Simulation summary

r2SCAN meta-GGA predicts that B migration by the interstitial mechanism in TiSi [Pnma] (at the highest saddle for diffusion in three dimensions, B next to 3 Si and 2 Ti) has a q_Bader(B) of -1.91 e and a QTAIM atomic basin volume of B of 12.8 Å3.